First-principles data

compound & system & theory & remark & log10 θ_eq of the intact molecule at 400 °C, neglecting reactions \\
\hline
amorphous SiO₂ surface with an OH density of 4.1 nm⁻² & MoO2Cl2 adsorbed on a full inhibitor layer of acetic acid (bound by AcOH + OH* → C2H3O2* + H2O; 3.4 per nm²), 1.45 nm² periodic slab, gas held at 10 Pa & transition-state theory on ωB97M-V//r²SCAN+rVV10 & not checked against measurements; one patch of a glass that a learned potential made; the slab has a lower form; with estimated vibrations & -7.7 \\